Computed values

GGA-PBE predicts that alpha-Al2ZnS4 (+1.6% strain applied along the [110] axis) has a reciprocal of the direction-averaged inverse hole effective mass of 0.632 mₑ, a strain energy of 1.626 meV/atom and a uniaxial stress (tension positive) of 1.863 GPa.
r2SCAN+D4 gives monoclinic ordered GaP0.2As0.8 in Cm, #8 a reciprocal of the direction-averaged inverse hole effective mass of 0.143 mₑ.
GGA-PBE predicts that monoclinic TaYO4 in P21, #4 (+3.38% shear deformation between [001] and [010]) has a reciprocal of the direction-averaged inverse hole effective mass of 1.905 mₑ, a strain energy of 3.026 meV/atom and a shearing stress (τ) of 2.357 GPa.
GGA-PBEsol predicts that monoclinic ordered Sc0.6Al0.4N in C2/m, #12 (+3% biaxial strain in (100), no Poisson relaxation) has a reciprocal of the direction-averaged inverse hole effective mass of 0.437 mₑ, a strain energy of 28.38 meV/atom and a ⟨σ∥⟩ (tension positive) of 14.25 GPa.
GGA-PBEsol predicts that monoclinic ordered Hf0.5Zr0.5O2 in P21, #4 (-3.6% equibiaxial strain in (001)) (remark: doubtful) has a reciprocal of the direction-averaged inverse hole effective mass of 0.928 mₑ.
GGA-PBEsol predicts that tetragonal TiHfSr2O6 in P4/mmm, #123 (-3% strain applied along the [100] axis) (remark: doubtful) has a reciprocal of the direction-averaged inverse hole effective mass of 1.207 mₑ.
GGA-PBEsol predicts that orthorhombic Pb2Cs2Cl3IBr2 in Pmm2, #25 has a reciprocal of the direction-averaged inverse hole effective mass of 0.199 mₑ.
GGA-PBEsol gives rhombohedral ordered AlP0.6As0.4 in R3m, #160 (fixed Ga5P3As2 cell) a reciprocal of the direction-averaged inverse hole effective mass of 0.348 mₑ.
GGA-PBE predicts that TlAl2P3 in I-4m2 has a reciprocal of the direction-averaged inverse hole effective mass of 0.220 mₑ, an isotropic shear modulus μ (Hill approximation) of 38.07 GPa, a VRH Young's modulus of 96.62 GPa, a second-order elastic constant C11 of 130.6 GPa and a second-order elastic constant C12 of 28.80 GPa.
GGA-PBEsol predicts that trigonal AlGaBN3 in P3m1, #156 (under an applied pressure of 10 GPa) has a reciprocal of the direction-averaged inverse hole effective mass of 0.584 mₑ.
GGA-PBEsol predicts that rhombohedral SnTiCd2O6 in R3, #146 has a reciprocal of the direction-averaged inverse hole effective mass of 1.249 mₑ.
GGA-PBE predicts that SnSi2O6 in C2 has a reciprocal of the direction-averaged inverse hole effective mass of 2.833 mₑ.
GGA-PBEsol gives wurtzite ZnSe in P63mc, #186 (+1.5% biaxial strain in (0001), no Poisson relaxation) a reciprocal of the direction-averaged inverse hole effective mass of 0.231 mₑ, a strain energy of 4.295 meV/atom and a ⟨σ∥⟩ (tension positive) of 2.175 GPa. Experiment gives unstrained ZnSe (F-43m) a hole mass of 0.6 m_e (density-of-states).
DFT-LDA predicts that Ga3AlO6 in Cm (remark: doubtful) has a reciprocal of the direction-averaged inverse hole effective mass of 3.193 mₑ.
r²SCAN gives cubic Li4OS in P-43m, #215 a reciprocal of the direction-averaged inverse hole effective mass of 1.671 mₑ.
GGA-PBEsol predicts that rhombohedral PbB2SnO6 in R-3, #148 has a reciprocal of the direction-averaged inverse hole effective mass of 1.807 mₑ.
GGA-PBEsol gives hexagonal ordered LaI1.5Br1.5 in P-6, #174 (-1% equibiaxial strain in (11-20)) a reciprocal of the direction-averaged inverse hole effective mass of 0.672 mₑ, a strain energy of 1.185 meV/atom and a ⟨σ∥⟩ (tension positive) of -0.534 GPa.
GGA-PBE predicts that rhombohedral FeBiO3 in R3c, #161 (-2.25% equibiaxial strain in (0001)) (remark: doubtful) has a reciprocal of the direction-averaged inverse hole effective mass of 2.393 mₑ.
GGA-PBEsol gives cubic SrSeO4 in F-43m, #216 (remark: doubtful) a reciprocal of the direction-averaged inverse hole effective mass of 1.828 mₑ.
DFT-LDA predicts that ZnSiN2 in P21/c (-1% biaxial strain in the (001) plane) (remark: doubtful) has a reciprocal of the direction-averaged inverse hole effective mass of 1.720 mₑ.
GGA-PBE predicts that HfCO4 in Cc has a reciprocal of the direction-averaged inverse hole effective mass of 4.195 mₑ.
PBE+D3(BJ) gives CsCNS in Pnma a reciprocal of the direction-averaged inverse hole effective mass of 4.256 mₑ.
GGA-PBEsol gives HfTi3O8 in R-3m a reciprocal of the direction-averaged inverse hole effective mass of 0.643 mₑ.
r2SCAN+rVV10 gives monoclinic VTaO5 in Pm, #6 (under an applied pressure of 1.5 GPa) a reciprocal of the direction-averaged inverse hole effective mass of 1.915 mₑ.
GGA-PBE gives rhombohedral AlYSc2O6 in R3, #146 (remark: doubtful) a reciprocal of the direction-averaged inverse hole effective mass of 2.342 mₑ.
GGA-PBEsol predicts that CuAu-ordered AlInAs2 in P-4m2 (+2.4% biaxial strain in the (001) plane, other dimensions held) has a reciprocal of the direction-averaged inverse hole effective mass of 0.075 mₑ, a strain energy of 12.33 meV/atom and a ⟨σ∥⟩ (tension positive) of 3.095 GPa.
r2SCAN+D3(BJ) predicts that trigonal Se has a reciprocal of the direction-averaged inverse hole effective mass of 0.392 mₑ. When it is measured, the hole mass is 1.4 m_e (trigonal, density-of-states).
GGA-PBE predicts that monoclinic Sc3InO6 in Pm, #6 (remark: doubtful) has a reciprocal of the direction-averaged inverse hole effective mass of 1.271 mₑ.
GGA-PBE gives orthorhombic SnZrPb2O6 in Pmm2, #25 (-1% equibiaxial strain in (001)) a reciprocal of the direction-averaged inverse hole effective mass of 0.642 mₑ, a strain energy of 1.997 meV/atom and a ⟨σ∥⟩ (tension positive) of -2.062 GPa.
GGA-PBEsol predicts that orthorhombic PbInI3 in Cmcm, #63 has a reciprocal of the direction-averaged inverse hole effective mass of 0.995 mₑ.
r²SCAN predicts that tetragonal Zn3CdS2Te2 in P-4m2, #115 (remark: doubtful) has a reciprocal of the direction-averaged inverse hole effective mass of 0.289 mₑ.
rSCAN predicts that hexagonal Be3Na2S4 in P-6m2, #187 (+2.4% equibiaxial strain in (0001)) (remark: doubtful) has a reciprocal of the direction-averaged inverse hole effective mass of 0.802 mₑ.